Calculated properties

alpha-Na2MgPb(0001) slab, terminated by Na over MgPb by r²SCAN → WF 2.25 eV
monoclinic zirconia, Sr_Zr-Ti_Zr complex by PBE0 (remark: the host may rearrange around Sr_Zr–Ti_Zr(0); the host may rearrange around Sr_Zr(0)) → Eb (positive if bound) for Sr_Zr^0 + Ti_Zr^0 -> (Sr_Zr-Ti_Zr)^0 0.85 eV